| Compound | Space group | Case | Method | Electron affinity [eV] |
|---|---|---|---|---|
| WMoS4 | #59 | two-dimensional structure, thickness 1 layer | HSE06@PBE | 3.61 |